compound, system, functional, remark, result
amorphous In-Ga-Zn oxide (In:Ga:Zn = 1:3:6), "O atom (bonded to 1 Ga and 2 Zn at 1.85 to 1.94 Å) (the lower in coupling of 2 such), defect-free, quenched sample 3", HSE06 on r²SCAN geometries, such values missed their lab check; a learned potential made the glass, ¹⁷O quadrupole coupling constant (C_Q) 5.43 MHz
amorphous ternary oxide containing indium and zinc in a mole ratio of 1 to 1, "O atom (of a hydroxyl; neighbours Zn at 2.14 Å (which has 4 O), In at 2.19 Å (5 O), In at 2.23 Å (6 O); H at 1.022 Å; 1.02 Å from the defect) at interstitial H (charge -1; as a hydroxyl; nearest metals Zn at 2.5 Å, In at 2.6 Å, In at 2.7 Å, Zn at 2.8 Å and In at 2.8 Å)", r²SCAN, "such values missed their lab check; a learned potential made the glass; it may ionize in a larger cell; metals trap two of the electrons, and in HSE06 such forms are almost never as stable as charge +1; includes a lasting rearrangement of the glass", ¹⁷O quadrupole coupling constant (C_Q) -2.66 MHz; quadrupolar asymmetry parameter ηQ 0.84
low-density amorphous InGaZnO4 (5.24 g/cm³), "O atom (bonded to 1 In, 1 Ga and 1 Zn; 3.79 Å from the defect) at an O vacancy holding one H (charge -1; as H on metal; the missing O was bonded to 1 In, 1 Ga and 1 Zn; nearest metals Ga at 1.8 Å, Zn at 2.1 Å, In at 2.3 Å, Zn at 2.9 Å and Zn at 3.2 Å)", r²SCAN, "such values missed their lab check; a learned potential made the glass; it may ionize in a larger cell; metals trap two of the electrons, and in HSE06 such forms are almost never as stable as charge +1", ¹⁷O quadrupole coupling constant (C_Q) -3.22 MHz; quadrupolar asymmetry parameter ηQ 0.66
amorphous InGaZnO_x (In/Ga/Zn molar ratio 3/1/1), "O atom (bonded to 3 In and 1 Zn at 2.02 to 2.28 Å), non-defective cell, melt-quench realization 3", r²SCAN with semicore states, such values missed their lab check; a learned potential made the glass, ¹⁷O quadrupole coupling constant (C_Q) -2.11 MHz
amorphous InGaZnO_x (In/Ga/Zn molar ratio 5/1/3), "O atom (bonded to 2 In and 1 Ga at 1.83 to 2.12 Å), non-defective cell, melt-quench realization 2", HSE06 on r²SCAN geometries, such values missed their lab check; a learned potential made the glass, ¹⁷O quadrupole coupling constant (C_Q) 5.09 MHz
amorphous InGaZnO_x (In/Ga/Zn molar ratio 1/3/2), "O atom (bonded to 1 In and 2 Ga; 2.96 Å from the defect) at an O vacancy holding two H (charge +2; as one H on metal and a hydroxyl; the missing O was bonded to 1 In, 1 Ga and 2 Zn; nearest metals Ga at 1.7 Å, Zn at 2.1 Å, Zn at 2.3 Å, In at 2.8 Å and Ga at 3.5 Å)", HSE06 on r²SCAN geometries, such values missed their lab check; a learned potential made the glass, ¹⁷O quadrupole coupling constant (C_Q) 5.53 MHz
amorphous In2O3, "O atom (bonded to 4 In at 2.06 to 2.41 Å), defect-free, quenched sample 1", r²SCAN with semicore states, such values missed their lab check; a learned potential made the glass, ¹⁷O quadrupole coupling constant (C_Q) -1.74 MHz
amorphous In-Ga-Zn oxide (In:Ga:Zn = 10:1:1), "O atom (bonded to 2 In, 1 Ga and 1 Zn at 1.95 to 2.33 Å), defect-free, quenched sample 2", r²SCAN with semicore states, such values missed their lab check; a learned potential made the glass, ¹⁷O quadrupole coupling constant (C_Q) 2.76 MHz
amorphous InGaZnO_x (In/Ga/Zn molar ratio 3/1/2), "O atom (bonded to 3 In and 1 Zn; 3.22 Å from the defect) at interstitial H (charge -1; as a hydroxyl; nearest metals Zn at 2.4 Å, Zn at 2.4 Å, Zn at 2.6 Å, In at 2.6 Å and In at 2.7 Å)", r²SCAN, "such values missed their lab check; a learned potential made the glass; it may ionize in a larger cell; metals trap two of the electrons, and in HSE06 such forms are almost never as stable as charge +1", ¹⁷O quadrupole coupling constant (C_Q) 2.15 MHz; quadrupolar asymmetry parameter ηQ 0.38
amorphous ternary oxide containing indium and gallium in a mole ratio of 3 to 1, "O atom (bonded to 2 In and 2 Ga at 1.89 to 2.35 Å), non-defective cell, melt-quench realization 2", LAK on r²SCAN geometries, such values missed their lab check; a learned potential made the glass, ¹⁷O quadrupole coupling constant (C_Q) 3.70 MHz
amorphous ternary oxide containing gallium and zinc in a mole ratio of 2 to 1, "O atom (bonded to 3 Ga and 1 Zn; 3.21 Å from the defect) at an O vacancy (charge 0; the missing O was bonded to 2 Ga and 2 Zn; nearest metals Ga at 1.4 Å, Ga at 1.6 Å, Zn at 2.1 Å, Zn at 2.6 Å and Ga at 3.4 Å)", LAK on r²SCAN geometries, such values missed their lab check; a learned potential made the glass, ¹⁷O quadrupole coupling constant (C_Q) -3.26 MHz
amorphous In-Ga-Zn oxide (In:Ga:Zn = 4:2:3), "O atom (bonded to 2 In and 2 Zn; to 3 In without the defect; 2.44 Å from the defect) at an O vacancy holding two H (charge 0; as two H on metals; the missing O was bonded to 4 In; nearest metals In at 2.1 Å, In at 2.2 Å, In at 2.6 Å, In at 2.6 Å and In at 3.3 Å)", r²SCAN, such values missed their lab check; a learned potential made the glass, ¹⁷O quadrupole coupling constant (C_Q) 2.06 MHz; quadrupolar asymmetry parameter ηQ 0.67
amorphous In-Ga oxide (In:Ga = 1:2), "O atom (bonded to 1 In and 2 Ga; 2.80 Å from the defect) at an O vacancy holding one H (charge +1; as H on metal; the missing O was bonded to 2 In and 2 Ga; nearest metals Ga at 1.8 Å, Ga at 2.2 Å, In at 2.3 Å, In at 2.7 Å and Ga at 3.5 Å)", HSE06 on r²SCAN geometries, such values missed their lab check; a learned potential made the glass; includes a lasting rearrangement of the glass, ¹⁷O quadrupole coupling constant (C_Q) 5.30 MHz
amorphous InGaZnO_x (In/Ga/Zn molar ratio 2/1/3), "O atom (bonded to 2 In and 2 Zn at 1.91 to 2.27 Å), non-defective cell, melt-quench realization 1", r²SCAN, such values missed their lab check; a learned potential made the glass, ¹⁷O quadrupole coupling constant (C_Q) -2.50 MHz; quadrupolar asymmetry parameter ηQ 0.82
amorphous In-Zn oxide (In:Zn = 2:1), "O atom (bonded to 2 In and 2 Zn; 3.54 Å from the defect) at interstitial H (charge -1; as a hydroxyl; nearest metals In at 2.6 Å, Zn at 2.7 Å, In at 2.7 Å, In at 2.7 Å and Zn at 2.8 Å)", HSE06 on r²SCAN geometries, "such values missed their lab check; a learned potential made the glass; it may ionize in a larger cell; metals trap two of the electrons, and in HSE06 such forms are almost never as stable as charge +1; the sign means little, as η is near 1", ¹⁷O quadrupole coupling constant (C_Q) -3.00 MHz
amorphous In-Zn oxide (In:Zn = 1:5), "O atom (bonded to 2 In and 2 Zn; 3.19 Å from the defect) at an O vacancy (charge 0; the missing O was bonded to 3 In and 2 Zn; nearest metals In at 1.5 Å, Zn at 2.2 Å, Zn at 2.3 Å, In at 2.6 Å and In at 2.6 Å)", HSE06 on r²SCAN geometries, such values missed their lab check; a learned potential made the glass, ¹⁷O quadrupole coupling constant (C_Q) -2.62 MHz
amorphous InGaZnO_x (In/Ga/Zn molar ratio 2/1/1), "O atom (bonded to 1 In, 1 Ga and 1 Zn; 3.74 Å from the defect) at interstitial H (charge +1; as a hydroxyl; nearest metals In at 2.6 Å, In at 2.7 Å, In at 2.7 Å, Zn at 2.8 Å and Ga at 3.2 Å)", r²SCAN, such values missed their lab check; a learned potential made the glass, ¹⁷O quadrupole coupling constant (C_Q) 5.07 MHz; quadrupolar asymmetry parameter ηQ 0.82
amorphous ternary oxide containing indium and zinc in a mole ratio of 5 to 1, "O atom (bonded to 3 In and 1 Zn at 1.93 to 2.59 Å), non-defective cell, melt-quench realization 1", HSE06 on r²SCAN geometries, such values missed their lab check; a learned potential made the glass, ¹⁷O quadrupole coupling constant (C_Q) 3.67 MHz
amorphous InGaZnO_x (In/Ga/Zn molar ratio 2/2/1), "O atom (bonded to 1 In and 2 Ga at 1.83 to 2.32 Å), non-defective cell, melt-quench realization 1", HSE06 on r²SCAN geometries, such values missed their lab check; a learned potential made the glass, ¹⁷O quadrupole coupling constant (C_Q) 5.18 MHz
amorphous Ga-Zn oxide (Ga:Zn = 1:1), "O atom (bonded to 1 Ga and 3 Zn; 3.63 Å from the defect) at interstitial H (charge -1; as a hydroxyl; nearest metals Ga at 2.3 Å, Zn at 2.5 Å, Zn at 2.8 Å, Zn at 2.9 Å and Zn at 3.0 Å)", r²SCAN, "such values missed their lab check; a learned potential made the glass; metals trap two of the electrons, and in HSE06 such forms are almost never as stable as charge +1; includes a lasting rearrangement of the glass", ¹⁷O quadrupole coupling constant (C_Q) -1.37 MHz; quadrupolar asymmetry parameter ηQ 0.63
amorphous ternary oxide containing indium and gallium in a mole ratio of 1 to 1, "O atom (bonded to 1 In and 2 Ga; to 2 In and 2 Ga without the defect; 3.35 Å from the defect) at interstitial H (charge +1; as a hydroxyl; nearest metals In at 2.7 Å, In at 2.7 Å, Ga at 2.8 Å, In at 2.8 Å and In at 2.9 Å)", LAK on r²SCAN geometries, such values missed their lab check; a learned potential made the glass; includes a lasting rearrangement of the glass, ¹⁷O quadrupole coupling constant (C_Q) 3.79 MHz
amorphous InGaZnO_x (In/Ga/Zn molar ratio 1/1/4), "O atom (bonded to 4 Zn; 3.66 Å from the defect) at interstitial H (charge +1; as a hydroxyl; nearest metals Zn at 2.3 Å, Zn at 2.4 Å, Zn at 2.5 Å, Zn at 2.6 Å and In at 2.7 Å)", LAK on r²SCAN geometries, such values missed their lab check; a learned potential made the glass, ¹⁷O quadrupole coupling constant (C_Q) 2.05 MHz
amorphous InGaZnO_x (In/Ga/Zn molar ratio 2/3/1), "O atom (bonded to 3 Ga; 3.70 Å from the defect) at an O vacancy (charge 0; the missing O was bonded to 1 In and 2 Ga; nearest metals In at 1.4 Å, Ga at 2.0 Å, Ga at 2.5 Å, Zn at 3.5 Å and Ga at 3.5 Å)", r²SCAN, such values missed their lab check; a learned potential made the glass, ¹⁷O quadrupole coupling constant (C_Q) 4.87 MHz; quadrupolar asymmetry parameter ηQ 0.35
amorphous InGaZnO_x (In/Ga/Zn molar ratio 1/1/2), "O atom (bonded to 2 Ga and 1 Zn at 1.82 to 1.97 Å), non-defective cell, melt-quench realization 5", LAK on r²SCAN geometries, such values missed their lab check; a learned potential made the glass, ¹⁷O quadrupole coupling constant (C_Q) 5.41 MHz
amorphous ternary oxide containing indium and zinc in a mole ratio of 1 to 3, "O atom (bonded to 4 Zn at 1.92 to 2.15 Å), non-defective cell, melt-quench realization 3", LAK on r²SCAN geometries, such values missed their lab check; a learned potential made the glass, ¹⁷O quadrupole coupling constant (C_Q) 3.00 MHz
amorphous Ga-Zn oxide (Ga:Zn = 5:1), "O atom (neighbours Ga at 1.81 Å (which has 4 O), Ga at 1.84 Å (4 O), Zn at 2.12 Å (5 O); 2.68 Å from the defect) at an O vacancy holding one H (charge +1; as H on metal; the missing O was bonded to 3 Ga; nearest metals Ga at 2.0 Å, Ga at 2.4 Å, Ga at 2.5 Å, Ga at 3.1 Å and Zn at 3.5 Å)", r²SCAN, such values missed their lab check; a learned potential made the glass, ¹⁷O quadrupole coupling constant (C_Q) 5.18 MHz; quadrupolar asymmetry parameter ηQ 0.64
amorphous Ga2O3 (a-Ga2O3), "O atom (bonded to 3 Ga at 1.82 to 1.97 Å), non-defective cell, melt-quench realization 3", r²SCAN with semicore states, such values missed their lab check; a learned potential made the glass, ¹⁷O quadrupole coupling constant (C_Q) 5.25 MHz
amorphous InGaZnO_x (In/Ga/Zn molar ratio 5/1/6), "O atom (bonded to 1 In, 1 Ga and 2 Zn; 2.85 Å from the defect) at interstitial H (charge -1; as H on metal; nearest metals Zn at 1.7 Å, Zn at 1.8 Å, Zn at 2.7 Å, Zn at 3.1 Å and Zn at 3.2 Å)", HSE06 on r²SCAN geometries, such values missed their lab check; a learned potential made the glass; usually not the lowest form at this charge, ¹⁷O quadrupole coupling constant (C_Q) 3.49 MHz